Computed values

When RbIBr (#8) is calculated with DFT-HSE06 (remark: doubtful), the harmonic mean of the directional hole effective masses is 0.300 m_0.
When Pb2CdS2Se (C2) is calculated with DFT (LDA) (remark: doubtful: the gap is so narrow that the bands may be inverted), the harmonic mean of the directional hole effective masses is 0.234 m_0.
When CdPb4Se5 (#139) is calculated with DFT-r2SCAN, the harmonic mean of the directional hole effective masses is 0.243 m_0, the Voigt–Reuss–Hill shear modulus is 24.94 GPa, the VRH Young's modulus is 63.57 GPa, the c11 is 82.06 GPa and the c12 is 45.46 GPa.
When Cs2PdF3Br (#38) is calculated with DFT-PBEsol (remark: doubtful), the harmonic mean of the directional hole effective masses is 3.673 m_0.